Simulation summary

## In<sub>3</sub>GaSb<sub>4</sub> [P-4m2]
PET-OMAD-S (machine-learned potential) results
elastic constant C<sub>44</sub>: 27.84 GPa
ν<sub>VRH</sub>: 0.291
Vickers hardness H<sub>V</sub> from an empirical formula: 3.064 GPa
longitudinal sound velocity v<sub>l</sub> (polycrystalline): 3.485 km s⁻¹
aggregate shear-wave velocity V<sub>S</sub>: 1.893 km s⁻¹
elastic Debye temperature θ<sub>D</sub>: 196.0 K

## Sc<sub>3</sub>Ir<sub>2</sub>Cu [P4/mmm]
PBEsol results
elastic constant C<sub>44</sub>: 74.30 GPa
intraband plasma frequency ω<sub>p</sub> (isotropic average): 4.681 eV
intraband plasma energy for polarisation parallel to the basal plane: 4.433 eV
ω<sub>p</sub> ∥ c: 5.140 eV
directionally averaged resistivity–mean free path product: 13.47 10⁻¹⁶ Ω m²
ρλ perpendicular to the c-axis: 14.69 10⁻¹⁶ Ω m²

## Nb<sub>3</sub>Ru<sub>4</sub>Ag [I4/mmm]
SevenNet-0 (machine-learned potential) results
elastic constant C<sub>44</sub>: 29.72 GPa
ν<sub>VRH</sub>: 0.427
longitudinal sound velocity v<sub>l</sub> (polycrystalline): 4.729 km s⁻¹
aggregate shear-wave velocity V<sub>S</sub>: 1.688 km s⁻¹
elastic Debye temperature θ<sub>D</sub>: 226.0 K

## InAsO<sub>4</sub> [I4<sub>1</sub>/a]
PET-OMAD-S (machine-learned potential) results
elastic constant C<sub>44</sub>: 35.78 GPa
ν<sub>VRH</sub>: 0.350
longitudinal sound velocity v<sub>l</sub> (polycrystalline): 5.857 km s⁻¹
aggregate shear-wave velocity V<sub>S</sub>: 2.811 km s⁻¹
elastic Debye temperature θ<sub>D</sub>: 422.5 K